{"compound": "SrAg4Sn2", "space_group": "P42/mnm", "method": "DFT-r2SCAN", "CIELAB lightness": 81, "CIE 1976 a* coordinate": -2, "CIE 1976 b* coordinate": 4, "chroma in the CIE L*a*b* colour space": 4}
{"compound": "MgV3O8", "space_group": "P21/c", "method": "r²SCAN+U shifted to the HSE06 gap", "refractive index n for 589 nm light polarised at 60° to the c axis": 2.16, "real part of the refractive index at 589 nm with the electric field 30° off the a axis": 2.18, "b-axis refractive index at 589 nm": 2.21}
{"compound": "C8H20I4N4Zn", "space_group": "P-1", "method": "r²SCAN+rVV10", "calculated direct gap E_g,dir with spin-orbit coupling included [eV]": 2.11}
{"compound": "rutile palladium dioxide", "method": "DFT-r2SCAN", "reflectance at a wavelength of 450 nm [%]": 38, "reflectance at a wavelength of 550 nm [%]": 34, "reflectance at a wavelength of 633 nm [%]": 26, "reflectance at a wavelength of 650 nm [%]": 26}